First-principles data

## Nb2Cs5S4Br9 (Immm), neutral Nb_Br (site 1 of 3), 40-atom simulation cell
HSE results
mean radial displacement of the defect's first coordination shell (positive outward): 0.101 Å
largest host-atom relaxation distance: 0.140 Å

## MgSc4ZnO8 (R3m), neutral O vacancy (next to 3 Sc and 1 Zn), 28-atom cell
HSE results
mean radial displacement of the defect's first coordination shell (positive outward): -0.056 Å
largest host-atom relaxation distance: 0.326 Å

## Ga7Ag2Sr3 (C2/m), neutral V_Ga (7-fold site), 36-atom simulation cell
r²SCAN results
mean radial displacement of the defect's first coordination shell (positive outward): 0.007 Å
largest host-atom relaxation distance: 0.134 Å

## Rh2YAs2 (P4/nmm), neutral V_Rh (5-fold site), 30-atom simulation cell
r²SCAN results
mean radial displacement of the defect's first coordination shell (positive outward): -0.108 Å
largest host-atom relaxation distance: 0.136 Å

## InPt3La2Ge4 (P-4m2), neutral Ge_Pt (5-fold site), 30-atom simulation cell
r²SCAN results
mean radial displacement of the defect's first coordination shell (positive outward): 0.093 Å
largest host-atom relaxation distance: 0.213 Å

## Mo2WZrS8 (P-6m2), neutral V_S (site 4 of 4), 36-atom simulation cell
r2SCAN+rVV10 results
mean radial displacement of the defect's first coordination shell (positive outward): 0.003 Å
largest host-atom relaxation distance: 0.083 Å

## Ni5Rh4Fe4 (P-1), neutral V_Ni (next to 5 Fe, 4 Ni and 3 Rh), 26-atom simulation cell
GGA-PBEsol results
mean radial displacement of the defect's first coordination shell (positive outward): -0.020 Å
largest host-atom relaxation distance: 0.061 Å

## Al4CuRu4Nb (Amm2), neutral Al_Ru (next to 4 Al, 4 Nb and 6 Ru), 40-atom simulation cell
r²SCAN results
mean radial displacement of the defect's first coordination shell (positive outward): 0.010 Å
largest host-atom relaxation distance: 0.090 Å

## ordered Sc0.875Al0.125N (P2/m), neutral V_Sc (site 1 of 5), 32-atom simulation cell
r²SCAN results
mean radial displacement of the defect's first coordination shell (positive outward): 0.133 Å
largest host-atom relaxation distance: 0.167 Å

## ordered Ge0.1875Si0.8125 (C2), neutral V_Ge (site 2 of 2), 48-atom simulation cell
r²SCAN results
mean radial displacement of the defect's first coordination shell (positive outward): -0.294 Å
largest host-atom relaxation distance: 0.412 Å

## Cu7GaAl4 (P-1), neutral Cu-on-Al antisite (next to 4 Al and 8 Cu), 24-atom cell
r²SCAN results
mean radial displacement of the defect's first coordination shell (positive outward): -0.018 Å
largest host-atom relaxation distance: 0.136 Å

## NbCuAl2 (P4/mmm), neutral Al vacancy, 32-atom cell
r²SCAN results
mean radial displacement of the defect's first coordination shell (positive outward): -0.022 Å
largest host-atom relaxation distance: 0.101 Å

## Mo3TaS3Se5 (P3m1), neutral Mo_Se (site 2 of 5), 36-atom simulation cell
rev-vdW-DF2 results
mean radial displacement of the defect's first coordination shell (positive outward): -0.162 Å
largest host-atom relaxation distance: 0.162 Å

## Zn2Cr3GaSe8 (R-3m), neutral Zn vacancy, 28-atom cell
r²SCAN results
remark: not the ground state
mean radial displacement of the defect's first coordination shell (positive outward): -0.024 Å
largest host-atom relaxation distance: 0.133 Å

## BiFe2NaO6 (R3), neutral V_Fe (site 1 of 2), 40-atom simulation cell
r²SCAN results
mean radial displacement of the defect's first coordination shell (positive outward): 0.211 Å
largest host-atom relaxation distance: 0.615 Å

## Sr2PdCu3Sn4 (P-4m2), neutral Cu vacancy (4-fold site), 30-atom cell
r²SCAN results
mean radial displacement of the defect's first coordination shell (positive outward): -0.053 Å
largest host-atom relaxation distance: 0.127 Å

## RhRuNbSc (F-43m), neutral Ru_Sc, 32-atom simulation cell
r²SCAN results
mean radial displacement of the defect's first coordination shell (positive outward): 0.086 Å
largest host-atom relaxation distance: 0.188 Å

## ordered MoS1.5Te0.5 (Pmc2_1), neutral Mo_Te, 24-atom simulation cell
r2SCAN+rVV10 results
mean radial displacement of the defect's first coordination shell (positive outward): -0.082 Å
largest host-atom relaxation distance: 0.142 Å

## Al6Pt4Ba (P-6m2), neutral V_Al (12-fold site), 33-atom simulation cell
r²SCAN results
mean radial displacement of the defect's first coordination shell (positive outward): -0.005 Å
largest host-atom relaxation distance: 0.178 Å

## Sn3Ge2Se10 (P-3m1), neutral Ge-on-Se antisite (site 1 of 5), 45-atom cell
rVV10 results
mean radial displacement of the defect's first coordination shell (positive outward): 0.099 Å
largest host-atom relaxation distance: 0.326 Å

## HgTl2SiSe4 (I-42m), neutral V_Tl, 32-atom simulation cell
r²SCAN results
mean radial displacement of the defect's first coordination shell (positive outward): -0.070 Å
largest host-atom relaxation distance: 0.471 Å

## TiZrHf2S8 (P3m1), neutral V_S (site 5 of 8), 36-atom simulation cell
r2SCAN+D3(BJ) results
mean radial displacement of the defect's first coordination shell (positive outward): 0.297 Å
largest host-atom relaxation distance: 0.320 Å

## IrAl6Si2 (P31m), neutral Ir-on-Al antisite (4-fold site), 27-atom cell
r²SCAN results
mean radial displacement of the defect's first coordination shell (positive outward): 0.107 Å
largest host-atom relaxation distance: 0.370 Å

## InIr2Zr (P4/mmm), neutral Ir_In, 32-atom simulation cell
r²SCAN results
mean radial displacement of the defect's first coordination shell (positive outward): -0.070 Å
largest host-atom relaxation distance: 0.188 Å

## ZrSc2S3 (P6_3/mmc), neutral V_S (next to 6 Sc), 36-atom simulation cell
r²SCAN results
mean radial displacement of the defect's first coordination shell (positive outward): 0.038 Å
largest host-atom relaxation distance: 0.052 Å

## BeCd2SeTe2 (Imm2), neutral Te vacancy (next to 2 Be and 2 Cd), 30-atom cell
r²SCAN results
mean radial displacement of the defect's first coordination shell (positive outward): -0.093 Å
largest host-atom relaxation distance: 0.841 Å

## GaZn3Pd4Ba2 (P-4m2), neutral V_Zn (4-fold site), 30-atom simulation cell
r²SCAN results
mean radial displacement of the defect's first coordination shell (positive outward): 0.033 Å
largest host-atom relaxation distance: 0.077 Å

## HfPTe (C2/m), neutral V_Hf, 30-atom simulation cell
r²SCAN results
mean radial displacement of the defect's first coordination shell (positive outward): -0.014 Å
largest host-atom relaxation distance: 0.179 Å

## AlGaZn3N4 (Cc), neutral V_Ga, 36-atom simulation cell
r²SCAN results
mean radial displacement of the defect's first coordination shell (positive outward): 0.289 Å
largest host-atom relaxation distance: 0.483 Å

## Ta13Nb3 (Amm2), neutral Ta vacancy (site 5 of 7), 32-atom cell
r²SCAN results
mean radial displacement of the defect's first coordination shell (positive outward): -0.165 Å
largest host-atom relaxation distance: 0.179 Å

## Bi3Sn3Cu5Au (P3m1), neutral Sn_Cu (site 5 of 5), 36-atom simulation cell
r²SCAN results
mean radial displacement of the defect's first coordination shell (positive outward): 0.187 Å
largest host-atom relaxation distance: 0.224 Å

## C15 Fe2Zr (Fd-3m), neutral V_Fe, 24-atom simulation cell
r²SCAN results
mean radial displacement of the defect's first coordination shell (positive outward): -0.018 Å
largest host-atom relaxation distance: 0.021 Å